Calculated properties

| compound | method | nuclear memory count per defect centre | T_2* [µs] | Hahn-echo coherence time T_2 [ms] |
|---|---|---|---|---|
| negatively charged NV center in 3C-SiC with a ¹³C abundance of 2.75% and a ²⁹Si abundance of 1% | PBE (216 sites) and PyCCE | 0.461 | 1.32 | 1.41 |